Computed values

Calculations on Al1 Co2 Si2 (P$\bar{3}$m1) ((10$\bar{1}$0) biaxial strain, ε = -0.75%) with r²SCAN+rVV10 yield a N(E) within ~0.2 eV of E$_{F}$ of 0.283 states/eV per atom. With MACE-MPA-0 (machine-learned potential), we obtain for Ag1 Ga2 Ta1 (P4/mmm) a G$_{H}$ of 50.28 GPa, an isotropic Young's modulus in the Voigt–Reuss–Hill (VRH) scheme of 134.3 GPa, an elastic stiffness constant C$_{11}$ of 179.3 GPa, an elastic stiffness constant C$_{12}$ of 97.79 GPa, an elastic stiffness constant C$_{13}$ of 121.8 GPa and an elastic stiffness constant C$_{33}$ of 187.4 GPa. Calculations on Ga3AlAs2Sb2 (Pmm2) with HSE06 yield a bulk modulus B$_{0}$ of 62 GPa. Calculations on InAlSb2 (P-4m2) with PBEsol+D3(BJ)-ATM+SOC yield a mean atomic volume of 30.8 Å³/atom.